First-principles data

Task: estimate the r2SCAN with a full core hole result for an O atom (neighbours Ga at 1.84 Å (which has 4 O), Zn at 1.92 Å (4 O), In at 2.07 Å (5 O)) in a-InGaZnO₄ (low density, 5.53 g/cc) (defect-free, quenched sample 8, 1 eV broadening, energy scale calibrated to ZnO's measured peak) (remark: not checked against measurements; a learned potential made the glass).
Answer: σ_abs at the only O K-edge peak 1.38 Mb

Task: estimate the r2SCAN with half a core hole result for an O atom (neighbours Ga at 1.88 Å (which has 4 O), In at 2.13 Å (5 O), In at 2.23 Å (5 O), In at 2.53 Å (6 O); 1.82 Å from the defect) at an O vacancy (charge +2; the missing O was bonded to 1 In and 2 Ga; nearest metals Ga at 2.1 Å, Ga at 2.2 Å, In at 2.3 Å, Ga at 3.2 Å and In at 3.5 Å) in amorphous In-Ga mixed oxide with a molar In-to-Ga ratio of 2:1 (1 eV broadening, energy scale calibrated to ZnO's measured peak) (remark: not checked against measurements; a learned potential made the glass).
Answer: maximum cross-section σ_max of the 1st of 2 O K-edge absorption peaks 1.76 Mb and peak absorption cross section at the oxygen K edge (2nd peak out of 2) 0.80 Mb

Q: What does r2SCAN with a full core hole give for an O atom (neighbours Ga at 1.82 Å (which has 5 O), Zn at 1.92 Å (4 O), Zn at 2.03 Å (5 O)) in a-In–Ga–Zn–O with cation ratio In:Ga:Zn = 1:4:1 (defect-free, quenched sample 5, 1 eV broadening, energy scale calibrated to ZnO's measured peak) (remark: not checked against measurements; a learned potential made the glass)?
A: The maximum cross-section σ_max of the 1st of 2 O K-edge absorption peaks is 1.17 Mb and the peak absorption cross section at the oxygen K edge (2nd peak out of 2) is 0.76 Mb.

Task: estimate the r2SCAN with a full core hole result for an O atom (neighbours Ga at 1.85 Å (which has 4 O), Ga at 1.87 Å (4 O), Ga at 2.03 Å (4 O); 2.97 Å from the defect) at an O vacancy (charge +2; the missing O was bonded to 3 Ga and 1 Zn; nearest metals Ga at 1.9 Å, Zn at 2.4 Å, Ga at 2.4 Å, Ga at 2.5 Å and Ga at 3.2 Å) in amorphous Ga-Zn mixed oxide with a molar Ga-to-Zn ratio of 5:1 (1 eV broadening, energy scale calibrated to ZnO's measured peak) (remark: not checked against measurements; a learned potential made the glass).
Answer: maximum cross-section σ_max of the 1st of 5 O K-edge absorption peaks 1.12 Mb, peak absorption cross section at the oxygen K edge (2nd peak out of 5) 0.80 Mb, σ_abs at the 3rd of 5 O K-edge peaks 0.54 Mb, peak absorption cross section σ_peak at the oxygen K edge (4th peak out of 5) 0.62 Mb and peak absorption cross section σ_peak at the oxygen K edge (5th peak out of 5) 0.58 Mb

Q: What does r2SCAN with a full core hole give for an O atom (neighbours Ga at 1.83 Å (which has 4 O), Ga at 1.87 Å (4 O), Zn at 2.07 Å (4 O)) in amorphous Ga-Zn mixed oxide with a molar Ga-to-Zn ratio of 1:1 (defect-free, quenched sample 6, 1 eV broadening, energy scale calibrated to ZnO's measured peak) (remark: not checked against measurements; a learned potential made the glass)?
A: The σ_abs at the only O K-edge peak is 1.40 Mb.

Q: What does r2SCAN with half a core hole give for an O atom (neighbours In at 2.01 Å (which has 5 O), In at 2.08 Å (6 O); 3.85 Å from the defect) at an O vacancy (charge +2; the missing O was bonded to 2 In and 1 Ga; nearest metals Ga at 1.3 Å, In at 2.4 Å, In at 2.5 Å, Zn at 2.9 Å and In at 3.3 Å) in a-In–Ga–Zn–O with cation ratio In:Ga:Zn = 10:1:1 (1 eV broadening, energy scale calibrated to ZnO's measured peak) (remark: not checked against measurements; a learned potential made the glass; includes a lasting rearrangement of the glass)?
A: The maximum cross-section σ_max of the 1st of 4 O K-edge absorption peaks is 1.14 Mb, the peak absorption cross section at the oxygen K edge (2nd peak out of 4) is 0.84 Mb, the σ_abs at the 3rd of 4 O K-edge peaks is 0.44 Mb and the peak absorption cross section σ_peak at the oxygen K edge (4th peak out of 4) is 0.61 Mb.

Q: What does LAK with a full core hole on r2SCAN geometries give for an O atom (neighbours Ga at 1.84 Å (which has 4 O), Zn at 1.95 Å (4 O), Ga at 1.96 Å (5 O)) in amorphous Ga-Zn oxide (Ga:Zn = 2:1) (defect-free, quenched sample 8, 1 eV broadening, energy scale calibrated to ZnO's measured peak) (remark: not checked against measurements; a learned potential made the glass)?
A: The maximum cross-section σ_max of the 1st of 2 O K-edge absorption peaks is 1.10 Mb and the peak absorption cross section at the oxygen K edge (2nd peak out of 2) is 0.72 Mb.

Task: estimate the r2SCAN with a full core hole result for an O atom (neighbours In at 2.03 Å (which has 5 O), In at 2.06 Å (6 O), In at 2.12 Å (6 O)) in amorphous In2O3 (defect-free, quenched sample 6, 1 eV broadening, energy scale calibrated to ZnO's measured peak) (remark: not checked against measurements; a learned potential made the glass).
Answer: maximum cross-section σ_max of the 1st of 5 O K-edge absorption peaks 0.72 Mb, peak absorption cross section at the oxygen K edge (2nd peak out of 5) 0.76 Mb, σ_abs at the 3rd of 5 O K-edge peaks 0.61 Mb, peak absorption cross section σ_peak at the oxygen K edge (4th peak out of 5) 0.65 Mb and peak absorption cross section σ_peak at the oxygen K edge (5th peak out of 5) 0.58 Mb